First-principles data

Task: estimate the r²SCANh result for rhombohedral perovskite BiAlO3.
Answer: electronic contribution to the dielectric constant 5.15, lowest zone-centre optical mode frequency 72 cm-1 and top of the phonon spectrum at Γ with the LO–TO correction applied 760 cm-1

Q: What does HSE06+D3 give for PtSe2 in R-3m?
A: The electronic contribution to the dielectric constant is 14.36, the lowest zone-centre optical mode frequency is 192 cm-1 and the top of the phonon spectrum at Γ with the LO–TO correction applied is 246 cm-1.